Calculated properties

LiAlSi [F-43m]; HSE06; calculated E_g (direct): 2.56 eV
Ba3TiO5 [P4/ncc]; r2SCAN; calculated E_g (direct): 3.35 eV
RuSi4P4 [P1]; r2SCAN; calculated E_g (direct): 1.99 eV
Na3CoO3 [P-1]; HSE06; calculated E_g (direct): 3.49 eV
CaMgF4 [P21/c]; HSE06; calculated E_g (direct): 9.59 eV
BaLu2O4 [Cmcm]; HSE06; calculated E_g (direct): 4.43 eV; calculated E_g (with SOC): 4.36 eV
Ca6PbO8 [Fm-3m]; HSE06; calculated E_g (direct): 3.56 eV; calculated E_g (with SOC): 3.46 eV; crystal density: 4.34 g/cc; energy relative to competing phases: 14 meV per atom
La2W2O9 [P-1]; HSE06; calculated E_g (direct): 4.63 eV; calculated E_g (with SOC): 4.61 eV; crystal density: 7.44 g/cc; energy relative to competing phases: -5 meV per atom
Cu2CdO4 [I41/a]; HSE06; calculated E_g (direct): 1.75 eV; calculated E_g (with SOC): 1.75 eV
MgZnS2 [P-4m2]; B3LYP; calculated E_g (direct): 3.95 eV; crystal density: 2.90 g/cc; energy relative to competing phases: 13 meV per atom
Rb2BaNb2O7 [C2/m]; HSE06; calculated E_g (direct): 3.53 eV; calculated E_g (with SOC): 3.14 eV
GaSiO3 [P-31m]; PBEsol; calculated E_g (direct): 3.75 eV; calculated E_g (with SOC): 3.75 eV
AgAsO4 [C2/c]; HSE06; calculated E_g (direct): 2.83 eV
Zn2Sn2Sb3As [C2]; HSE06; calculated E_g (direct): 0.47 eV; calculated E_g (with SOC): 0.28 eV
Cu2CdSnTe2Se2 [Fmm2]; HSE06; calculated E_g (direct): 0.53 eV; calculated E_g (with SOC): 0.42 eV; crystal density: 5.80 g/cc; energy relative to competing phases: 17 meV per atom
Rb2Zn5As4 [Cmcm]; HSE06; calculated E_g (direct): 1.34 eV